{"formula": "silicon dioxide", "sg": "P3121", "case": "α-quartz structure, in uniaxial strain normal to (0001), lateral lattice held", "xc": "r²SCAN", "remark": "past the peak, where the crystal may have given way", "bond distance r_Si–O (bond with the largest elongation, ε_tensile = 43.5%) [Å]": 1.888}